Simulation summary

formula; symmetry; case; theory; net moment [μB per atom]
Sr2MnO3Cl(100) surface; P4/nmm; d_slab = 5.8 Å; r²SCAN; 0.6
CrNi5Zn4(110) surface; P4/mmm; d_slab = 5.5 Å; HSE; 0.5
TiV3O8; C222; -; r²SCAN; 0.2
NiV2F12; P-1; -; r²SCAN+rVV10; 0.1